r2SCAN run on a-Ga-Zn-O (cation ratio Ga:Zn = 2:1), Ga atom (bonded to 4 O; 3.65 Å from the defect) at an O vacancy holding one H (charge +1; as H on metal; the missing O was bonded to 2 Ga and 2 Zn; nearest metals Zn at 1.9 Å, Ga at 1.9 Å, Zn at 2.4 Å, Ga at 2.4 Å and Zn at 3.4 Å) (remark: not checked against measurements; a learned potential made the glass; without the cell's charged background, about 0.2 eV higher per unit of positive charge; with the core hole its sign may differ) finished: Ga 1s binding energy shift in the initial-state approximation, relative to the Ga mean in the pristine film = 0.28 eV, initial-state ΔBE(Ga 1s) vs. the same atom without the defect = -0.03 eV
r2SCAN run on a-In-Ga-O (cation ratio In:Ga = 2:1), Ga atom (bonded to 5 O; 3.95 Å from the defect) at interstitial H (charge -1; as H on metal; nearest metals Ga at 1.7 Å, In at 1.9 Å, In at 2.9 Å, In at 3.2 Å and Ga at 3.6 Å) (remark: not checked against measurements; a learned potential made the glass; usually not the lowest form at this charge; without the cell's charged background, about 0.2 eV higher per unit of positive charge; with the core hole its sign may differ) finished: Ga 1s binding energy shift in the initial-state approximation, relative to the Ga mean in the pristine film = -0.07 eV, initial-state ΔBE(Ga 1s) vs. the same atom without the defect = -0.11 eV
r2SCAN run on amorphous In-Ga-Zn oxide (In:Ga:Zn = 3:1:1), Ga atom (neighbours O at 1.87, 1.96, 2.03 and 2.04 Å; H at 1.58 Å; nearest metal Zn at 2.93 Å; 1.58 Å from the defect) at an O vacancy holding two H (charge +2; as one H on metal and a hydroxyl; the missing O was bonded to 1 In and 2 Ga; nearest metals Ga at 1.9 Å, Ga at 2.2 Å, In at 2.8 Å, In at 3.4 Å and In at 3.5 Å) (remark: not checked against measurements; a learned potential made the glass; without the cell's charged background, about 0.2 eV higher per unit of positive charge; with the core hole its sign may differ) finished: Ga 1s binding energy shift in the initial-state approximation, relative to the Ga mean in the pristine film = -0.15 eV, initial-state ΔBE(Ga 1s) vs. the same atom without the defect = 0.11 eV
r2SCAN run on a-In-Ga-O (cation ratio In:Ga = 1:5), Ga atom (bonded to 4 O; 3.68 Å from the defect) at interstitial H (charge -1; as H on metal; nearest metals Ga at 1.6 Å, Ga at 1.9 Å, Ga at 2.6 Å, Ga at 2.9 Å and Ga at 3.0 Å) (remark: not checked against measurements; a learned potential made the glass; usually not the lowest form at this charge; without the cell's charged background, about 0.2 eV higher per unit of positive charge; with the core hole its sign may differ) finished: Ga 1s binding energy shift in the initial-state approximation, relative to the Ga mean in the pristine film = 0.56 eV, initial-state ΔBE(Ga 1s) vs. the same atom without the defect = -0.06 eV
r2SCAN run on amorphous Ga2O3, Ga atom (bonded to 4 O; 3.05 Å from the defect) at interstitial H (charge -1; as H on metal; nearest metals Ga at 1.6 Å, Ga at 2.3 Å, Ga at 3.0 Å, Ga at 3.1 Å and Ga at 3.2 Å) (remark: not checked against measurements; a learned potential made the glass; usually not the lowest form at this charge; without the cell's charged background, about 0.2 eV higher per unit of positive charge; with the core hole its sign may differ) finished: Ga 1s binding energy shift in the initial-state approximation, relative to the Ga mean in the pristine film = -0.02 eV, initial-state ΔBE(Ga 1s) vs. the same atom without the defect = 0.39 eV
r2SCAN run on amorphous indium gallium zinc oxide with an atomic ratio of In:Ga:Zn = 1:2:1, Ga atom (bonded to 5 O; 3.65 Å from the defect) at an O vacancy holding one H (charge -1; as H on metal; the missing O was bonded to 1 In and 2 Ga; nearest metals Ga at 1.9 Å, In at 2.0 Å, Ga at 2.5 Å, Zn at 2.7 Å and In at 3.1 Å) (remark: not checked against measurements; a learned potential made the glass; metals trap two of the electrons, and in HSE06 such forms are almost never as stable as charge +1; includes a lasting rearrangement of the glass; without the cell's charged background, about 0.2 eV higher per unit of positive charge; with the core hole its sign may differ) finished: Ga 1s binding energy shift in the initial-state approximation, relative to the Ga mean in the pristine film = -0.41 eV, initial-state ΔBE(Ga 1s) vs. the same atom without the defect = -0.09 eV
r2SCAN run on amorphous In-Ga-Zn oxide (In:Ga:Zn = 1:3:2), Ga atom (bonded to 4 O; 2.67 Å from the defect) at interstitial H (charge +1; as a hydroxyl; nearest metals Ga at 2.4 Å, Zn at 2.6 Å, Ga at 2.7 Å, Ga at 2.9 Å and Zn at 3.0 Å) (remark: not checked against measurements; a learned potential made the glass; without the cell's charged background, about 0.2 eV higher per unit of positive charge; with the core hole its sign may differ) finished: Ga 1s binding energy shift in the initial-state approximation, relative to the Ga mean in the pristine film = 0.39 eV, initial-state ΔBE(Ga 1s) vs. the same atom without the defect = 0.12 eV
r2SCAN run on amorphous Ga-Zn oxide (Ga:Zn = 1:1), Ga atom (bonded to 4 O; 2.81 Å from the defect) at interstitial H (charge -1; as H on metal; nearest metals Zn at 1.6 Å, Zn at 1.7 Å, Ga at 2.8 Å, Ga at 3.3 Å and Zn at 3.4 Å) (remark: not checked against measurements; a learned potential made the glass; usually not the lowest form at this charge; includes a lasting rearrangement of the glass; without the cell's charged background, about 0.2 eV higher per unit of positive charge; with the core hole its sign may differ) finished: Ga 1s binding energy shift in the initial-state approximation, relative to the Ga mean in the pristine film = -0.26 eV, initial-state ΔBE(Ga 1s) vs. the same atom without the defect = -0.34 eV
r2SCAN run on amorphous indium gallium zinc oxide with an atomic ratio of In:Ga:Zn = 1:4:1, Ga atom (bonded to 5 O; 3.31 Å from the defect) at interstitial H (charge -1; as a hydroxyl; nearest metals Zn at 2.7 Å, In at 2.7 Å, In at 3.1 Å, Zn at 3.2 Å and Ga at 3.3 Å) (remark: not checked against measurements; a learned potential made the glass; metals trap two of the electrons, and in HSE06 such forms are almost never as stable as charge +1; without the cell's charged background, about 0.2 eV higher per unit of positive charge; with the core hole its sign may differ) finished: Ga 1s binding energy shift in the initial-state approximation, relative to the Ga mean in the pristine film = -0.49 eV, initial-state ΔBE(Ga 1s) vs. the same atom without the defect = 0.20 eV
r2SCAN run on amorphous indium gallium zinc oxide with an atomic ratio of In:Ga:Zn = 2:3:1, Ga atom (bonded to 4 O; 2.84 Å from the defect) at an O vacancy (charge 0; the missing O was bonded to 2 In and 1 Ga; nearest metals Ga at 1.5 Å, In at 1.7 Å, In at 2.5 Å, Ga at 2.8 Å and Zn at 3.1 Å) (remark: not checked against measurements; a learned potential made the glass; with the core hole its sign may differ) finished: Ga 1s binding energy shift in the initial-state approximation, relative to the Ga mean in the pristine film = -0.07 eV, initial-state ΔBE(Ga 1s) vs. the same atom without the defect = -0.01 eV
r2SCAN run on a-Ga-Zn-O (cation ratio Ga:Zn = 5:1), Ga atom (with a share of the trapped electrons; neighbours O at 1.84, 1.93 and 2.10 Å; nearest metal Ga at 2.49 Å; 1.67 Å from the defect) at an O vacancy (charge 0; the missing O was bonded to 3 Ga; nearest metals Ga at 1.2 Å, Ga at 1.7 Å, Ga at 2.6 Å, Ga at 3.1 Å and Ga at 3.1 Å) (remark: not checked against measurements; a learned potential made the glass; includes a lasting rearrangement of the glass; with the core hole its sign may differ) finished: Ga 1s binding energy shift in the initial-state approximation, relative to the Ga mean in the pristine film = 0.21 eV, initial-state ΔBE(Ga 1s) vs. the same atom without the defect = -0.45 eV
r2SCAN run on amorphous Ga-Zn oxide (Ga:Zn = 1:2), Ga atom (bonded to 4 O; 3.35 Å from the defect) at interstitial H (charge -1; as H on metal; nearest metals Zn at 1.7 Å, Ga at 1.7 Å, Ga at 2.7 Å, Zn at 2.8 Å and Zn at 3.1 Å) (remark: not checked against measurements; a learned potential made the glass; usually not the lowest form at this charge; without the cell's charged background, about 0.2 eV higher per unit of positive charge; with the core hole its sign may differ) finished: Ga 1s binding energy shift in the initial-state approximation, relative to the Ga mean in the pristine film = -0.11 eV, initial-state ΔBE(Ga 1s) vs. the same atom without the defect = 0.08 eV
r2SCAN run on a-In-Ga-O (cation ratio In:Ga = 3:1), Ga atom (bonded to 6 O; 2.60 Å from the defect) at interstitial H (charge +1; as a hydroxyl; nearest metals In at 2.6 Å, Ga at 2.6 Å, Ga at 2.7 Å, In at 2.9 Å and In at 2.9 Å) (remark: not checked against measurements; a learned potential made the glass; without the cell's charged background, about 0.2 eV higher per unit of positive charge; with the core hole its sign may differ) finished: Ga 1s binding energy shift in the initial-state approximation, relative to the Ga mean in the pristine film = 0.21 eV, initial-state ΔBE(Ga 1s) vs. the same atom without the defect = 0.29 eV
r2SCAN run on amorphous In-Ga oxide (In:Ga = 1:2), Ga atom (neighbours O at 1.83, 1.89, 1.90 and 1.91 Å; H at 1.74 Å; nearest metal In at 2.90 Å; 1.74 Å from the defect) at interstitial H (charge -1; as H on metal; nearest metals Ga at 1.7 Å, In at 1.9 Å, In at 2.4 Å, Ga at 2.9 Å and Ga at 3.4 Å) (remark: not checked against measurements; a learned potential made the glass; usually not the lowest form at this charge; without the cell's charged background, about 0.2 eV higher per unit of positive charge; with the core hole its sign may differ) finished: Ga 1s binding energy shift in the initial-state approximation, relative to the Ga mean in the pristine film = -0.30 eV, initial-state ΔBE(Ga 1s) vs. the same atom without the defect = -0.18 eV
r2SCAN run on amorphous InGaZnO4 (cooled at 3 K/ps), Ga atom (bonded to 4 O; 3.13 Å from the defect) at an O vacancy (charge +2; the missing O was bonded to 1 In and 1 Ga; nearest metals In at 2.3 Å, Zn at 2.9 Å, Ga at 3.1 Å, In at 3.2 Å and In at 3.3 Å) (remark: not checked against measurements; a learned potential made the glass; includes a lasting rearrangement of the glass; without the cell's charged background, about 0.2 eV higher per unit of positive charge; with the core hole its sign may differ) finished: Ga 1s binding energy shift in the initial-state approximation, relative to the Ga mean in the pristine film = 0.24 eV, initial-state ΔBE(Ga 1s) vs. the same atom without the defect = 0.43 eV
r2SCAN run on amorphous In-Ga-Zn oxide (In:Ga:Zn = 3:2:1), Ga atom (bonded to 4 O; 3.38 Å from the defect) at an O vacancy holding one H (charge +1; as H on metal; the missing O was bonded to 2 In and 1 Ga; nearest metals In at 1.9 Å, In at 2.1 Å, Ga at 2.7 Å, Ga at 3.1 Å and Ga at 3.4 Å) (remark: not checked against measurements; a learned potential made the glass; without the cell's charged background, about 0.2 eV higher per unit of positive charge; with the core hole its sign may differ) finished: Ga 1s binding energy shift in the initial-state approximation, relative to the Ga mean in the pristine film = -0.28 eV, initial-state ΔBE(Ga 1s) vs. the same atom without the defect = -0.19 eV